{"compound": "Hf3Te2", "space_group": "I4/mmm", "system": "Cd-for-Hf substitution (10-fold site), 1 out of 15", "method": "MS0", "electronic density of states near the Fermi level (within about 0.4 eV) [states/eV per atom]": 0.533}
{"compound": "In2Sb4O8BrCl", "space_group": "I4/mmm", "method": "r2SCAN", "ΔHf [eV per atom]": -1.52}
{"compound": "Ag6Zn6Sn", "space_group": "C2/m", "system": "Cd-for-Ag substitution (site 3 of 3), 1 out of 12", "method": "HSE06", "electronic density of states near the Fermi level (within about 0.4 eV) [states/eV per atom]": 0.217}
{"compound": "HfCoSi2", "space_group": "Cmcm", "system": "(100) surface, 9.3 Å film", "method": "GAM", "remark": "doubtful: it includes the strain energy of another functional's geometry", "E_surf [J m-2]": 2.33}